Within r²SCAN, CuInGeSe4 (space group I-4) (+2% biaxial strain in the (001) plane) is found to have an energy relative to the unstrained cell of 2.151 meV/atom and a mean in-plane stress, positive in tension of 0.704 GPa.
La1 O6 Sc2 Y1 (space group I-42m) (+0.5% biaxial strain in the (110) plane) was studied in MACE-MPA-0 (machine-learned potential), where its energy relative to the unstrained cell equals 0.701 meV/atom and its mean in-plane stress, positive in tension equals 1.719 GPa.
Within GGA-PBEsol, ordered ZnS₀.₆Se₀.₂Te₀.₂ (space group Imm2) (-0.5% biaxial strain in the (001) plane) is found to have an energy relative to the unstrained cell of 0.341 meV/atom and a mean in-plane stress, positive in tension of -0.399 GPa.
Within GGA-PBEsol, ordered W₀.₇₅Mo₀.₂₅O₃ (space group P4) (-3.6% biaxial strain in the (100) plane) is found to have an energy relative to the unstrained cell of 26.29 meV/atom and a mean in-plane stress, positive in tension of -9.460 GPa.
Within MACE-MPA-0 (machine-learned potential), Ag1 Cu1 Zr4 (space group C2/m) (+2.25% biaxial strain in the (010) plane, other dimensions held) is found to have an energy relative to the unstrained cell of 14.51 meV/atom and a mean in-plane stress, positive in tension of 4.787 GPa.
Within GGA-PBEsol, smithsonite (ZnCO₃) (-3.6% uniaxial strain along [0001]) is found to have an energy relative to the unstrained cell of 5.046 meV/atom and a uniaxial stress, positive in tension of -4.460 GPa.
Within GGA-PBEsol, As2 In3 Sb1 (space group P1) (+2.25% biaxial strain in the (010) plane, other dimensions held) (remark: doubtful: it relaxed to a cell whose proportions differ from the given one's by over 8%) is found to have an energy relative to the unstrained cell of 10.83 meV/atom and a mean in-plane stress, positive in tension of 2.439 GPa.
Within SevenNet-l3i5 (machine-learned potential), Ba1 O6 Pb1 Sn2 (space group P4/mmm) (-1% uniaxial strain along [100]) is found to have an energy relative to the unstrained cell of 0.995 meV/atom and a uniaxial stress, positive in tension of -2.247 GPa.
Within PBEsol+D3, a 2D form of Bi1 I1 Te1 (+1.5% biaxial strain in its plane) is found to have an energy relative to the unstrained cell of 2.835 meV/atom and a mean in-plane stress, positive in tension of 0.565 N/m.
Within PET-OMat-S (machine-learned potential), Co1 Ni1 O4 Pd2 (space group P2/m) (-3% uniaxial strain along [001]) is found to have an energy relative to the unstrained cell of 9.936 meV/atom and a uniaxial stress, positive in tension of -9.089 GPa.
ordered Ge₀.₁₂₅Si₀.₈₇₅ (space group R3m) (-4.5% biaxial strain in the (0001) plane) was studied in Tersoff (force field), where its energy relative to the unstrained cell equals 57.05 meV/atom and its mean in-plane stress, positive in tension equals -10.37 GPa.
Within GGA-PBE, Ca1 O3 Zr1 (space group P3m1) (+2% biaxial strain in the (0001) plane, other dimensions held) is found to have an energy relative to the unstrained cell of 11.94 meV/atom and a mean in-plane stress, positive in tension of 7.048 GPa.
Within r²SCAN, ordered Sn₀.₅Si₀.₅O₂ (space group Cmmm) (+1% uniaxial strain along [100]) is found to have an energy relative to the unstrained cell of 1.205 meV/atom and a uniaxial stress, positive in tension of 4.273 GPa.
Within EAM (force field), WTi2 (space group I4/mmm) (-0.75% biaxial strain in the (001) plane) (remark: doubtful: it relaxed to a cell whose proportions differ from the given one's by over 8%) is found to have an energy relative to the unstrained cell of 0.773 meV/atom and a mean in-plane stress, positive in tension of -0.918 GPa.
Ge1 Sb1 Sc1 Te4 (space group I-4m2) (-0.75% uniaxial strain along [001]) was studied in GGA-PBE, where its energy relative to the unstrained cell equals 0.511 meV/atom and its uniaxial stress, positive in tension equals -0.701 GPa.
Within MACE-MPA-0 (machine-learned potential), β-tin Si (+4.5% uniaxial strain along [110]) is found to have an energy relative to the unstrained cell of 12.12 meV/atom and a uniaxial stress, positive in tension of 5.567 GPa.